Calculated properties

formula  symmetry  system  theory  result
bixbyite In2O3  Ia-3, cubic  pair made of the In vacancy and a Mg-on-In substitution, charge 0, spin 1, on the In site with 6 O at a mean 2.18 Å and the In site with 6 O at a mean 2.19 Å, about C1 symmetry, nucleus: In with 5 O at 2.09 to 2.16 Å, 2.97 Å from the atom with the most spin  r2SCAN on HSE06 geometries  indium-115 quadrupole coupling constant eQV_zz/h 308 MHz; atomic spin population (Voronoi partitioning) 0.002 electrons
InGaZnO4  P2/m, monoclinic  pair made of a Zn-on-Ga antisite and a N-on-O substitution, Ga and Zn ordered in rows, charge +3, spin 1/2, on the O site with 1 Ga and 3 In at a mean 2.15 Å, about C1 symmetry, nucleus: In with 5 O at 2.05 to 2.27 Å and 1 N at 2.28 Å, 2.28 Å from the atom with the most spin  HSE  indium-115 quadrupole coupling constant eQV_zz/h 149 MHz; asymmetry parameter of the electric-field-gradient (EFG) tensor 0.84; atomic spin population (Voronoi partitioning) 0.009 electrons; spin-up minus spin-down s occupation in the atom's PAW sphere 0.002 electrons; p-orbital spin population in the atom's PAW sphere 0.005 electrons; d-projected spin magnetization within the atom's PAW sphere 0.005 electrons